DFT results

1. anatase titanium dioxide, Mg interstitial defect (Mg_i), at the chemical-potential limit giving the lowest formation energy, Δμ(Mg) = -2.3 eV (elemental reference): r2SCAN with HSE06 band edges + a hydrogenic model with r2SCAN's band mass (remark: a lower state may be missing; not checked against measurements) ΔEf(q = +1) with the Fermi energy at the VBM -2.53 eV, ΔEf(q = 0) with the Fermi energy at the VBM 1.10 eV
2. intermediate of the gas-phase ligand exchange Ir(C2H4)2Cp + AlH3 → IrH(C2H4)2 + AlH2Cp, singlet, both breaking and forming bonds present: PW6B95-D3(BJ)//ωB97X-D3(BJ) (remark: not checked against measurements) 298 K enthalpy referenced to the isolated reactants -65.0 kJ mol⁻¹
3. HfO2(-111) (monoclinic, hydroxylated, 2.3 terminal OH nm⁻² + 2.3 bridging OH nm⁻²), Si atom (bonded to N and 3 C; one of 2 alike) of intact adsorbed SiMe3(NHSiMe3), adsorbed at a surface density of 0.76 × 10¹⁴ per cm²: r2SCAN ΔSCF on r2SCAN+rVV10 geometries (remark: not checked against measurements) core-level Si 2p3/2 binding-energy shift (relative to Si bonded to N and 3 C in gaseous SiMe3(NHSiMe3)) -0.05 eV, initial-state part of the Si 2p3/2 shift (relative to Si bonded to N and 3 C in gaseous SiMe3(NHSiMe3)) 1.03 eV, final-state (screening) part of the Si 2p3/2 shift (relative to Si bonded to N and 3 C in gaseous SiMe3(NHSiMe3)) -1.08 eV
4. transition state in the aqueous oxidation of the Si-H bond of Si(SiH3)2F-H (a cluster model of silicon) by H2O2 with HF, 3 further explicit waters, etchant at 1 mol/L, its parts already together, one-step oxidation; at this point: Si-O forms, H-O forms, Si-H breaks, O-O breaks and 4 H transfers: B3LYP-D4/C-PCM d(Si–H) for the bond to the leaving group 1.556 Å, imaginary-mode frequency νi (magnitude) 608 cm⁻¹, bond-forming Si–O distance 1.818 Å, angle between the forming bond and the leaving-group bond 61 deg
5. near-interface Si DB (three Si back bonds) with extra H in HfO2/Si(001), at a depth of 0.7 Å in Si, measured from interface 2 between its lower (001) face and HfO2: DFT-r2SCAN (remark: one site in one model; a lower structure may be missing; the same calculation in HSE06 missed its lab check) energy change on passivation, with atoms exchanged with H2 molecules and the Fermi level at the centre of the silicon band gap (negative if energy is released) -0.58 eV
6. clean Ge(001)-2x1, reaction GeCl4(g) → GeCl3* + Cl* (dissociative adsorption; the two halves go to facing atoms of two dimer rows) at whichever two nearby dimer atoms give the lowest path (bare Ge and bare Ge), surface cell area 2.56 nm²: rev-vdW-DF2//r2SCAN+rVV10 (remark: r2SCAN+rVV10 missed its lab check on barriers; a barrierless path may exist) activation energy with respect to the adsorbed reactant 0.16 eV, transition state energy with respect to the isolated reactants -0.27 eV, reverse activation barrier Ea(rev) 1.67 eV, effective energy barrier (largest climb from any state to any later state on the path) 0.16 eV
7. the gas-phase dissociation CF3OO → CF3 + O2, parent molecule: trifluoromethylperoxyl radical: B2GP-PLYP-D3(BJ)//ωB97X-D3(BJ) (remark: not checked against measurements) BDE(0 K) 1.44 eV
8. tetragonal pentatungsten trisilicide: r2SCAN + Boltzmann transport (remark: this method missed its lab check; the mean free path is too short for Boltzmann transport to be reliable) phonon-limited electron mean free path at 295 K along the a axis, calculated as ρλ divided by the phonon-limited resistivity 3.33 nm, phonon-limited electron mean free path at 295 K along the c axis, calculated as ρλ divided by the phonon-limited resistivity 3.21 nm, current-weighted electron mean free path along the a axis at 295 K 3.72 nm, current-weighted electron mean free path along the c axis at 295 K 3.66 nm
9. 2H-tungsten disulfide (#194), Zn interstitial defect (Zn_i): DD-RSH-CAM (remark: a lower state may be missing; this method missed its lab check) E(+2/+1) - E_VBM 0.57 eV, E_CBM - E(+2/+1) 1.05 eV, E(+1/0) - E_VBM 0.93 eV, E_CBM - E(+1/0) 0.69 eV
10. rearrangement of a ring-shaped C5 cluster adsorbed on Mo(110) into adsorbed CCCCC, ring-C5: a ring of bare carbon atoms: harmonic transition-state theory on rev-vdW-DF2 (remark: this method missed its lab check on barriers) log10(kf/s⁻¹) at 200 °C 9.5, log10(kf/s⁻¹) at 300 °C 10.2, log10(kf/s⁻¹) at 400 °C 10.6, common logarithm of the rate constant of the back reaction in s⁻¹ at 300 °C -1.3
11. Cu (110), bare, reaction BuSH → SBu* + H* (by S-H scission; BuSH = butanethiol), 1.08 nm² surface unit cell: rev-vdW-DF2//r2SCAN+rVV10 (remark: r2SCAN+rVV10 missed its lab check on barriers) energy barrier with respect to the adsorbed state 0.30 eV, TS energy relative to separated reactants -0.76 eV
12. cubic Dy2O3 (dysprosium oxide) (#206), Ca dopant on a Dy site (CaDy), substitutional 8a site bonded to 6 O, mean bond length at the site 2.28 Å, atoms exchanged with the pure elemental phases: DFT-HSE06 (remark: a lower state may be missing; the guest's 4f shell is frozen; not checked against measurements) formation energy (EF = Eg/2) 2.44 eV, equilibrium charge state for a mid-gap Fermi level -1 e, ΔEf(q = +2) with the Fermi energy at the VBM 3.97 eV, ΔEf(q = +1) with the Fermi energy at the VBM 4.11 eV, ΔEf(q = 0) with the Fermi energy at the VBM 4.61 eV, ΔEf(q = -1) with the Fermi energy at the VBM 5.18 eV